First-principles data

formula; symmetry; method; volume [Å³ per atom]
monoclinic BeGeF₄; No. 4; r2SCAN meta-GGA; 13
monoclinic ZnGaSnP₃; No. 8; HSE06 hybrid DFT; 22